DFT results

Task: estimate the DFT (r2SCAN) result for a (10-10)-oriented surface of titanium cobalt germanide TiCoGe in P63mc (13.7 Å slab).
Answer: density of states N(E) averaged over approximately E_F ± 0.2 eV 0.912 states/eV per atom

Q: What does HLE17 give for the (110) surface of TaW2Mo in F-43m (4.5 Å film) (remark: doubtful)?
A: The density of states N(E) averaged over approximately E_F ± 0.2 eV is 0.911 states/eV per atom.

Task: estimate the r2SCAN+SOC result for the (0001) surface of RuIr2Si2 in P-3m1 (10.2 Å film).
Answer: density of states N(E) averaged over approximately E_F ± 0.2 eV 0.562 states/eV per atom

Q: What does OFR2 give for the Y-Cu-Al compound Y3Cu2Al in P4/mmm?
A: The density of states N(E) averaged over approximately E_F ± 0.2 eV is 0.607 states/eV per atom.

Task: estimate the HISS result for the (100) surface of ZrCuGa in Pnma (12.9 Å film).
Answer: density of states N(E) averaged over approximately E_F ± 0.2 eV 0.501 states/eV per atom

Q: What does vdW-DF-C09 give for a (0001)-oriented surface of Cr-Ir compound CrIr3 in P63/mmc (4.3 Å slab)?
A: The density of states N(E) averaged over approximately E_F ± 0.2 eV is 1.434 states/eV per atom, the degree of spin polarisation around E_F is 37.42 % and the largest on-site spin moment is 2.442 μ_B.

Task: estimate the HSEsol+SOC result for a (100)-oriented surface of La-Y-Bi compound LaYBi in I4/mmm (8.9 Å slab).
Answer: density of states N(E) averaged over approximately E_F ± 0.2 eV 0.949 states/eV per atom

Task: estimate the DFT-PBEsol result for a (001) film of Mg2Pd4Sn3 (about 9 Å thick ({0001} on the underlying hexagonal axes), with Si for the outermost Sn).
Answer: density of states N(E) averaged over approximately E_F ± 0.2 eV 0.433 states/eV per atom